Simulation summary

When trigonal Ga1 Pt2 Se3 (#164) is calculated with r2SCAN+rVV10, the colour parameter L* is 76, the CIE a* is 2, the b* (CIELAB color) is -2 and the CIELAB chroma C* is 3.
We ran r²SCAN on tetragonal Ge3 Rh4 Sc1 Y2 (#115) and found that its colour parameter L* is 75, its CIE a* is 0.00, its b* (CIELAB color) is -2 and its CIELAB chroma C* is 2.
We ran r²SCAN on NbNi6Al (P4/mmm) and found that its colour parameter L* is 83, its CIE a* is 4, its b* (CIELAB color) is 1 and its CIELAB chroma C* is 4.
We ran r²SCAN on orthorhombic Pd3 Sr2 (#64) and found that its colour parameter L* is 73, its CIE a* is 0.00, its b* (CIELAB color) is 0.00 and its CIELAB chroma C* is 1.